First-principles data

Within PW91, NaMgPt$_{4}$ [P-6] is found to have an average DOS within approximately ±0.2 eV of the Fermi level of 0.484 states/eV per atom.